CaCu6Si2 (P4/mmm, tetragonal) was studied in GGA-PBEsol, where its DOS within ~0.2 eV of E_F equals 0.283 states/eV per atom.

Within DFT-LDA, Sc5Pt4Li (P4/mmm, tetragonal) (-2.4% (001) biaxial strain) is found to have a DOS within ~0.2 eV of E_F of 0.854 states/eV per atom.

CoCu3 (Cmmm, orthorhombic) was studied in DFT-LDA, where its minimum optical phonon frequency ω_min at the Γ point (imaginary modes negative) equals 126.6 cm^-1.

Within PET-OMat-S (machine-learned potential), Y8ON (C2, monoclinic) is found to have an atomic volume of 29.0 Å³ per atom.

Within rev-vdW-DF2, Cu3TaS3Te (R3m, rhombohedral) (uniaxial [1-100] strain of -1%) is found to have a harmonic average of the effective mass of holes over crystal directions of 0.630 m₀.

HfVSi (P-62m, hexagonal) was studied in r2SCAN+SOC, where its total magnetic moment per atom equals 0.39 μ_B/atom.

Within WC, Na3TeF (Pm-3m, cubic) (+1.5% (001) biaxial strain) is found to have an effective mass of electrons of 0.23 m₀.

Ni4V2Ge5 (Ibam, orthorhombic) (in the unit cell of Ti4V2Ge5) was studied in r2SCAN+rVV10, where its DOS within ~0.4 eV of E_F equals 0.709 states/eV per atom.

Within GGA-PBEsol, Sr2BiSbO6 (C2/m, monoclinic) (remark: without LO-TO splitting) is found to have a highest-frequency Γ mode without LO–TO splitting of 662 cm^-1.

HgMgS2 (R3m, rhombohedral) was studied in r²SCAN (remark: without LO-TO splitting), where its highest-frequency Γ mode without LO–TO splitting equals 333 cm^-1.

Within r²SCAN, Sr2Ag2NiO2Se2 (I4/mmm, tetragonal) is found to have a DOS within ~0.2 eV of E_F of 0.183 states/eV per atom, a DOS spin polarization near E_F of -73.15 % and a maximum local spin moment of 1.488 μB.

Within r²SCAN, Y2CuAgSe4 (Pm, monoclinic) (-1.2% (001) biaxial strain) is found to have an a of 6.520 Å, a b lattice parameter of 4.100 Å, a lattice parameter c of 7.283 Å, a density ρ of 5.673 g/cm^3, an avg. NN distance r_NN of 2.561 Å and a smallest first-neighbour distance of silver of 2.560 Å.

Within HISS, Nb2Ti3V4 (P-3m1) (+1% biaxial strain in the (0001) plane) is found to have an atomic volume of 15.7 Å³ per atom.

Ni5Cu4Sn2Sb (P3m1, trigonal) was studied in revTPSS (remark: doubtful: it includes the strain energy of another functional's geometry), where its E_form equals -0.04 eV per atom.

DyCu2Sn2 (I4/mmm, tetragonal) was studied in BEEF-vdW, where its total magnetic moment per atom equals 0.91 μ_B/atom.

AuRh7 (Fm-3m, cubic) was studied in DFT-LDA, where its DOS within ~0.2 eV of E_F equals 1.665 states/eV per atom.

Y3Ir2AgIn3 (P-62m, hexagonal) (external pressure of 2 GPa) was studied in HSE, where its DOS within ~0.2 eV of E_F equals 0.473 states/eV per atom.

CdZnGeSe4 (I-4, tetragonal) (-3% (001) biaxial strain) was studied in HSE, where its calculated E_g (direct) equals 1.896 eV, its elastic strain energy equals 12.11 meV per atom and its avg. in-plane stress (+ = tension) equals -2.576 GPa.

NiSi (Pmmn) (+1.12% shear strain between [001] and [010]) was studied in DFT-LDA, where its DOS within ~0.2 eV of E_F equals 0.279 states/eV per atom and its average band velocity magnitude at E_F equals 5.898 10⁵ m/s.

Ti2InN MAX phase (under uniaxial strain of -2.4% in the [1-100] direction, other dimensions fixed) was studied in r²SCAN, where its avg. NN distance r_NN equals 2.293 Å, its smallest first-neighbour distance of indium equals 2.953 Å and its distance from indium to the furthest atom in its first coordination sphere equals 3.073 Å.

Within GGA-PBEsol, Cr4Mg (I4/m, tetragonal) is found to have an atomic volume of 12.3 Å³ per atom.

Co2IrNi3Ga2 (P-4m2, tetragonal) was studied in PBEsol+SOC, where its DOS within ~0.2 eV of E_F equals 0.932 states/eV per atom, its maximum local spin moment equals 1.454 μB and its max. abs. orbital moment on a single atom equals 0.095 μB.

TaSn2SSe5 (P3m1, trigonal) was studied in r2SCAN+D3(BJ), where its a equals 3.691 Å, its lattice parameter c equals 18.51 Å, its density ρ equals 6.428 g/cm^3, its avg. NN distance r_NN equals 2.641 Å, its smallest first-neighbour distance of tin equals 2.585 Å and its distance from tin to the furthest atom in its first coordination sphere equals 2.677 Å.

TaSiP (P4/nmm) was studied in HSE12s, where its atomic volume equals 14.8 Å³ per atom.